First-principles data

HSE06 run on α-Al2O3, nearest-neighbor Zn_Al–F_O pair, global-minimum configuration found for each charge state (remark: the supercell may bias an open shell's anisotropy; it may have changed its form; not checked against measurements) finished: formation energy at -2% (001) biaxial strain relative to the unstrained crystal, charge state +1, Fermi level at the valence band maximum = 351 meV
rev-vdW-DF2 run on SiH2I2* dissociating to SiHI2* + H* on Ni/Si-terminated NiSi(111) at 0.6 iPr-dad/nm², 1.54 nm² cell, iPr-dad: 1,4-diisopropyl-1,4-diazabutadiene (remark: this method missed its lab check on clean surfaces' barriers; a lower path, on which other bonds change too, may exist; further bonds break past the saddle) finished: reverse activation barrier from the separately adsorbed products = 1.29 eV, TS energy vs. gas-phase reactant = -0.77 eV
HSE06 on r²SCAN geometries run on rutile GeO2 (P42/mnm) with F/(F+O) = 3.12% (2.2×10²¹ cm⁻³), periodic dopants in the neutral charge state, lattice vectors of the r2SCAN-relaxed undoped host, spin-orbit effects omitted (remark: this method missed its lab check) finished: optical bandgap increase with E_F raised rigidly in the undoped host bands to give the same electron count = 1.897 eV, rigid-band electron optical effective mass of the undoped host at equal carrier density = 0.531 mₑ, unscreened ħω_p (undoped host, rigid bands, same electron concentration) = 2.41 eV
transition-state theory with Eckart tunneling on ωB97M-V//ωB97X-D3(BJ) run on gas-phase proton-transfer reaction TaClF4 + HCl → TaCl2F3 + HF (remark: this method missed its lab check on rates) finished: log₁₀ reaction probability per collision (100 °C, high-pressure limit) = -7.3, log₁₀ reaction probability per collision (200 °C, high-pressure limit) = -6.7, log₁₀ reaction probability per collision (300 °C, high-pressure limit) = -6.2, log₁₀ reaction probability per collision (400 °C, high-pressure limit) = -5.9